O at the Σ3 (111)[1-10] symmetric tilt grain boundary in bcc Mo, one solute atom per 0.69 nm² by RPBE (remark: the same calculation in r2SCAN missed its lab check) => solute trapping energy at the most stable trap site relative to an interstitial site in bulk Mo, negative if trapped -2.37 eV